DFT results

Compound  Space group  Case  Theory  Remark  Result  expt.
Sc5Si6  P2/m  Ti substituting for Sc (site 2 of 3), 1 in 20  DFT (PBEsol)  -  DOS within ~0.4 eV of EF 0.444 states/eV per atom  -
As4CaY2Zr  P2/m, No. 10  Na_Ca, substitution level 1/4  DFT (PBEsol)  -  ΔE_sub 2.54 eV  -
Cu2HgS4Si  Pmn2_1, No. 31  C_S (site 1 of 3), substitution level 1/16  HSE06 hybrid DFT  -  theoretical largest spacing between adjacent energy levels near the Fermi level 0.917 eV; theoretical highest occupied to lowest unoccupied eigenvalue gap 0.574 eV  -
Cs2Li2O4Ti  P-1, No. 2  -  DFT (PBEsol)  -  theoretical largest spacing between adjacent energy levels near the Fermi level 4.140 eV; theoretical highest occupied to lowest unoccupied eigenvalue gap 4.140 eV  -
MgBi2O6  P42/mnm  Nb substituting for Mg, 1 in 4  SCAN+rVV10  -  theoretical highest occupied to lowest unoccupied eigenvalue gap 0.000 eV  -
AsAu3Ba6P2  Immm, No. 71  -  SOGGA11  doubtful  orientationally averaged effective hole mass (harmonic average) 0.228 m_0  -
chalcopyrite MgSiAs2  I-42d  Pt substituting for Si, 1 in 16  DFT-LDA  doubtful: it includes the strain energy of another functional's geometry  ΔE_sub 1.74 eV  -
SiO2  Ibam  Ag substituting for Si (site 1 of 2), 1 in 18  r2SCAN meta-GGA  -  theoretical largest spacing between adjacent energy levels near the Fermi level 4.521 eV; theoretical highest occupied to lowest unoccupied eigenvalue gap 0.438 eV  undoped SiO2 (phase not stated): band gap 8.95 eV